Calculated properties

r2SCAN+rVV10 predicts that 2H-MoTe2 ((0001) in-plane biaxial strain of +2%) has a ΔE vs. the undeformed cell of 9.229 meV/atom and a direction-averaged in-plane stress σ_ip (positive for tension) of 2.897 GPa.